First-principles data

PBE gives SrGeMoO6 (P312) (-2.25% biaxial strain in the (11-20) plane) a computed smallest direct gap of 1.927 eV.